WC predicts that Cu<sub>3</sub>Ni<sub>2</sub>Pd<sub>2</sub>Re in P4mm, no. 99 has a net moment of 0.20 μB/atom.